Computed values

## wurtzite gallium mononitride [No. 186], Sr on the Ga site
r2SCAN with HSE06 band edges results
remark: further charges may be stable
number of unpaired electrons in the 0 charge state: 1
number of unpaired electrons in the -1 charge state: 0.00

## AgCuGa2Se4 [I-4], Ga on Cu's site
HSE06 results
remark: further charges may be stable
(0/2+) CTL above the VBM: 1.12 eV
(0/2+) CTL below the CBM: 0.18 eV

## NiK2O2 [No. 139], (110) surface plane, top layer NiK2O2, then NiK2O2, from the bulk band edges
r2SCAN+U results
ionisation energy: 4.82 eV

## SnCdAsP [No. 160], (10-11) surface plane, top layer As, then Sn and, on the other side, top layer Cd, then P
r2SCAN+rVV10 results
mean E_surf: 0.90 J m⁻²
mean direction-averaged surface stress (tensile positive): 1.4 N/m